Calculated properties

CoPt2Ni9 (P4/mmm), -1.6% uniaxial strain along [100] by PBEsol+DMFT => theoretical energy gap 0.0 eV
Ba$_2$LaSbO$_6$ (R-3), -1.5% equibiaxial strain in (0001) by DFT (PBEsol) => lattice constant a 6.023 Å, unit-cell parameter c 14.99 Å, mass density 6.680 g/cc, average distance from each atom to its closest neighbor 2.173 Å, min. O–1NN distance 1.999 Å, maximum first-shell O–neighbour separation r$_{max}$ 1.999 Å
C$_5$H$_{10}$N$_2$O$_6$ (P2$_1$), at 8 GPa by r2SCAN+D3(BJ) => min. optical phonon freq. at Γ (imag. as negative) 71.53 cm-1
Hf$_3$ZrO$_2$ (C2/m) by r2SCAN meta-GGA => theoretical energy gap 0.0 eV